Calculated properties

r2SCAN+rVV10 gives Sr2Ga2O5 [Ima2] an energy separation to the next conduction band at the CBM of 2.92 eV, a smallest energy separation to the next band among states near the valence band maximum of 0.31 eV, a lowest hole effective mass in any crystal direction of 0.50 m_0, an energy separation between the VBM and the opposite-spin valence band edge of 0.00 eV and an energy separation to the next band at the valence band maximum of 0.34 eV.

r2SCAN+rVV10 predicts that monoclinic strontium scandium ruthenium oxide (Sr2ScRuO6) [C2/m] has an energy separation to the next conduction band at the CBM of 0.72 eV, a smallest energy separation to the next band among states near the valence band maximum of 0.27 eV, a lowest hole effective mass in any crystal direction of 1.76 m_0, a largest principal effective mass of holes of 3.66 m_0, an energy separation between the VBM and the opposite-spin valence band edge of 0.00 eV and an energy separation to the next band at the valence band maximum of 0.84 eV.

r2SCAN+rVV10 gives rhombohedral thallium lead tungsten oxide (Tl2PbW2O8) [R-3m] an energy separation to the next conduction band at the CBM of 0.85 eV, a smallest energy separation to the next band among states near the valence band maximum of 0.15 eV, a lowest hole effective mass in any crystal direction of 1.72 m_0, a largest principal effective mass of holes of 4.97 m_0, an energy separation between the VBM and the opposite-spin valence band edge of 0.00 eV and an energy separation to the next band at the valence band maximum of 0.35 eV.

r²SCAN gives orthorhombic strontium thulium sulfide (SrTm2S4) [Pnma] an energy separation to the next conduction band at the CBM of 0.68 eV, a smallest energy separation to the next band among states near the valence band maximum of 0.06 eV, a lowest hole effective mass in any crystal direction of 0.48 m_0, a largest principal effective mass of holes of 2.50 m_0, an energy separation between the VBM and the opposite-spin valence band edge of 0.00 eV and an energy separation to the next band at the valence band maximum of 0.21 eV.

r2SCAN+rVV10 predicts that orthorhombic copper cadmium aluminum telluride (CuCdAlTe3) [C2221] has an energy separation to the next conduction band at the CBM of 0.54 eV, a smallest energy separation to the next band among states near the valence band maximum of 0.00 eV, a lowest hole effective mass in any crystal direction of 0.71 m_0, a largest principal effective mass of holes of 0.82 m_0, an energy separation between the VBM and the opposite-spin valence band edge of 0.00 eV and an energy separation to the next band at the valence band maximum of 0.02 eV.

r²SCAN gives cubic barium thorium oxide (BaThO3) [Pm-3m] an energy separation to the next conduction band at the CBM of 0.00 eV, a smallest energy separation to the next band among states near the valence band maximum of 0.00 eV, a lowest hole effective mass in any crystal direction of 0.73 m_0, a largest principal effective mass of holes of 0.73 m_0, an energy separation between the VBM and the opposite-spin valence band edge of 0.00 eV and an energy separation to the next band at the valence band maximum of 0.00 eV.

r²SCAN gives Al4SiC4 [P63mc] an energy separation to the next conduction band at the CBM of 0.27 eV, a smallest energy separation to the next band among states near the valence band maximum of 0.00 eV, a lowest hole effective mass in any crystal direction of 1.70 m_0, a largest principal effective mass of holes of 21.38 m_0, an energy separation between the VBM and the opposite-spin valence band edge of 0.00 eV and an energy separation to the next band at the valence band maximum of 0.00 eV.

r²SCAN predicts that molybdomenite (PbSeO3) has an energy separation to the next conduction band at the CBM of 0.59 eV, a smallest energy separation to the next band among states near the valence band maximum of 0.20 eV, a lowest hole effective mass in any crystal direction of 1.20 m_0, a largest principal effective mass of holes of 7.90 m_0, an energy separation between the VBM and the opposite-spin valence band edge of 0.00 eV and an energy separation to the next band at the valence band maximum of 0.57 eV.

r²SCAN predicts that monoclinic BaSeO3 [P21/m] has an energy separation to the next conduction band at the CBM of 0.59 eV, a smallest energy separation to the next band among states near the valence band maximum of 0.00 eV, a lowest hole effective mass in any crystal direction of 1.60 m_0, a largest principal effective mass of holes of 5.37 m_0, an energy separation between the VBM and the opposite-spin valence band edge of 0.00 eV and an energy separation to the next band at the valence band maximum of 0.36 eV.

r2SCAN+rVV10 predicts that monoclinic strontium beryllium oxide (Sr3Be2O5) [P21/c] has an energy separation to the next conduction band at the CBM of 0.56 eV, a smallest energy separation to the next band among states near the valence band maximum of 0.03 eV, a lowest hole effective mass in any crystal direction of 1.40 m_0, a largest principal effective mass of holes of 6.35 m_0, an energy separation between the VBM and the opposite-spin valence band edge of 0.00 eV and an energy separation to the next band at the valence band maximum of 0.13 eV.

r²SCAN predicts that orthorhombic gold tin oxide (Au2SnO3) [P212121] has an energy separation to the next conduction band at the CBM of 0.16 eV, a smallest energy separation to the next band among states near the valence band maximum of 0.02 eV, a lowest hole effective mass in any crystal direction of 1.19 m_0, a largest principal effective mass of holes of 2.15 m_0, an energy separation between the VBM and the opposite-spin valence band edge of 0.00 eV and an energy separation to the next band at the valence band maximum of 0.15 eV.

r2SCAN+rVV10 predicts that trigonal magnesium zinc arsenide (MgZn2As2) [P-3m1] has an energy separation to the next conduction band at the CBM of 1.44 eV, a smallest energy separation to the next band among states near the valence band maximum of 0.00 eV, a lowest hole effective mass in any crystal direction of 0.66 m_0, a largest principal effective mass of holes of 1.10 m_0, an energy separation between the VBM and the opposite-spin valence band edge of 0.00 eV and an energy separation to the next band at the valence band maximum of 0.00 eV.